Simulation summary

[r2SCAN] lithium yttrium selenide (LiYSe2) [R-3m]: effective mass of conduction electrons within the a–b plane = 0.43 mₑ, effective electron mass in the c direction = 0.56 mₑ
[r2SCAN] zirconium rhodium nitride (Zr6Rh2N) [P2_1/c]: ⟨V_Bader⟩(Zr) = 17.6 Å3, ⟨V_Bader⟩(Rh) = 27.4 Å3, ⟨V_Bader⟩(N) = 12.6 Å3
[r2SCAN+rVV10] cesium scandium neptunium sulfide (Cs3Sc3NpS8) [R-3m]: separation of the two highest valence bands in the VBM spin channel = 0.21 eV
[r2SCAN] CaLaMgAg [F-43m]: ΔE_f = -0.16 eV per atom
[r2SCAN] MgPd4Sn5 [C2/m]: unscreened Drude plasma frequency ħω_p = 4.69 eV, smallest principal value of unscreened ħω_p = 4.54 eV, lowest-energy plasmon = 13.09 eV, plasmonic quality factor −ε_1/ε_2 at 633 nm = 0.43, solar absorptance at zero transmittance = 34 %, luminous transmittance of a 10 nm thick film = 22 %
[r2SCAN] CoGa2S4 [I-4]: stiffness matrix element C11 = 73.1 GPa, stiffness matrix element C12 = 37.2 GPa, stiffness matrix element C13 = 39.1 GPa, stiffness matrix element C33 = 81.1 GPa, stiffness matrix element C44 = 43.4 GPa, stiffness matrix element C66 = 45.0 GPa
[r2SCAN] WC-type hafnium monosulfide [P-6m2]: magnitude of e²qQ/h at the S site = 2.66 MHz, highest nuclear quadrupole resonance frequency of sulfur = 1.33 MHz
[r2SCAN+rVV10 shifted to the HSE06 gap] ordered Sb2Se2.25S0.75 [P-1]: calculated absorption onset relative to the band gap = 0.16 eV, direct-transition absorption onset at α = 10 × 10⁴ cm⁻¹ = 1.98 eV, 589 nm absorption coefficient due to k-conserving transitions = 15 per μm, ideal solar cell efficiency η (thickness L = 0.5 μm, direct absorption) = 26.8 %
[r2SCAN] PtAuIn4 [P4/mmm]: interband part of Im ε(ω) at a photon energy of 3 eV = 11, interband part of Im ε(ω) at a photon energy of 5 eV = 4.3
[r2SCAN] LaAg2Ga intermetallic [Amm2]: width of the hyperbolic region = 0.00 eV, avg. Im ε_inter for λ from 800 to 2500 nm = 44
[r2SCAN] K3BN2 [R-3c]: electron effective mass = 0.48 mₑ
[r2SCAN+rVV10] barium silver telluride (BaAg4Te3) [P4/mmm]: n(Te 5p) per atom summed over filled states = 5.0, occupied Te 5p band center relative to the valence band maximum = -2.93 eV
[r2SCAN+rVV10 shifted to the HSE06 gap] BaSiP2 [C2/c]: calculated absorption onset relative to the band gap = 0.77 eV, direct-transition absorption onset at α = 10 × 10⁴ cm⁻¹ = 2.77 eV, 589 nm absorption coefficient due to k-conserving transitions = 0.73 per μm, ideal solar cell efficiency η (thickness L = 0.5 μm, direct absorption) = 15.5 %
[r2SCAN shifted to the HSE06 gap with spin–orbit coupling] FrLuPo2 [R-3m]: long-wavelength refractive index = 2.87, optical permittivity ε_opt = 8.24, n at 589 nm = 3.54, double refraction at long wavelengths = 0.103, birefringence at 589 nm = 0.864, direct-transition absorption onset at α = 1 × 10⁴ cm⁻¹ = 1.13 eV
[r2SCAN shifted to the HSE06 gap with spin–orbit coupling] MgCs2Po2 [Ibam]: refractive index along the a axis at 589 nm = 2.56, refractive index n along [010] at λ = 589 nm = 2.56, refractive index n in the crystallographic c direction at λ = 589 nm = 2.68
[r2SCAN] MgZr2In5 intermetallic [Pbam]: plasma energy = 4.42 eV, rms electron group velocity at E_F = 6.74 ×10⁵ m/s, λ × ρ_0 = 19.0 ×10⁻¹⁶ Ω m², plasma frequency along the direction where it is lowest = 4.13 eV, ħω_p (max) = 4.74 eV, ρλ along the most favorable axis = 17.8 ×10⁻¹⁶ Ω m²